HSE06 run on Mg2Ru2P(100) surface (P4/mbm, #127), film thickness 12.0 Å (remark: doubtful: it includes the strain energy of another functional's geometry) finished: γ_surf = 1.92 J/m2
r²SCAN run on Sc5Co2Ag (Fmmm, #69), neutral missing silver atom (V_Ag), 32 atoms per supercell finished: average outward displacement of the defect's nearest neighbors = -0.004 Å, max. displacement of host atoms = 0.045 Å
PET-MAD-S 1.6 (machine-learned potential) run on CaIrGa3(100) surface (I4mm, #107), film thickness 6.3 Å (remark: doubtful: the cell's symmetry or starting geometry may have kept it from a lower structure) finished: γ_surf = 1.06 J/m2
PBEsol run on NbMoCo8Al2 (P3m1, #156), neutral molybdenum antisite on the aluminum site (Mo_Al) (next to 3 Al, 12 Co and 1 Mo), 36 atoms per supercell (remark: doubtful) finished: total magnetization of the cell = 8.56 μ_B
DD-RSH-CAM run on YSc5InN7 (Cm, #8) finished: calculated maximum bandgap in the neighbourhood of the Fermi energy = 1.772 eV, calculated HOMO-LUMO gap = 1.772 eV
r²SCAN run on Cu3Si2 (R-3m, #166), neutral missing copper atom (V_Cu) (next to 6 Cu and 6 Si), 35 atoms per supercell finished: average DOS within approximately ±0.4 eV of the Fermi level = 0.291 states/eV per atom
r²SCAN run on Ga3Al3P4As2 (Pm, #6), tin at the arsenic position (Sn_As) (next to 1 Al and 3 Ga), on 1 of 4 sublattice sites (remark: doubtful) finished: total magnetization of the cell = 0.111 μ_B, largest local spin magnetic moment μ_spin = 0.021 μ_B
r2SCAN+D3(BJ)+SOC run on Ca3Ag8 (Im-3m), Au substituting for Ag (6-fold site), 1 in 32 finished: substitutional energy = -0.69 eV